We ran DFT-r2SCAN on rhombohedral Mg₄Ni₅Bi₄ in R3m and found that its imaginary part of the dielectric constant due to interband transitions at 3 eV is 14 and its imaginary part of the dielectric constant due to interband transitions at 5 eV is 14.